| compound | space group | system | method | remark | result |
|---|---|---|---|---|---|
| monoclinic HfO2 | P21/c | N on O's site next to Sc on Hf's site, charge +1, spin 1/2, on the O site with 3 Hf at a mean 2.08 Å, about C1 symmetry, nucleus: Sc with 6 O at 2.05 to 2.26 Å and 1 N at 2.13 Å, part of the defect, 2.13 Å from the atom with the most spin | DD-PBE0 on HSE06 geometries | not checked against measurements | quadrupole coupling eQVzz/h of ⁴⁵Sc 21.8 MHz |
| monoclinic ZrO2 | P21/c | C on O's site next to Sc on Zr's site, charge +1, spin 1, on the O site with 3 Zr at a mean 2.09 Å, about C1 symmetry, nucleus: Sc with 6 O at 2.03 to 2.22 Å and 1 C at 2.37 Å, part of the defect, 2.37 Å from the atom with the most spin | hybrid DFT (HSE06) | not checked against measurements; the sign means little, as η is near 1 | quadrupole coupling eQVzz/h of ⁴⁵Sc 15.2 MHz; field-gradient asymmetry η 0.97 |